Simulation summary

At the r²SCAN+rVV10 level, WCl5 adsorbed on a full inhibitor layer of aniline (bound by aniline → C6H6N* + ½ H2; 2.0 per nm²) on clean W(110) surface (1.48 nm² cell) (remark: the inhibitors move aside, over an unknown barrier) shows a d$_{min}$(Cl_molecule–W_surface) of 2.48 Å, a minimum distance between tungsten atoms of the molecule and surface tungsten atoms of 2.64 Å, a height of the precursor W atom above the topmost heavy atom of the undisturbed layer of -0.2 Å and a net charge of the adsorbed molecule by Bader charge analysis of -1.82 e.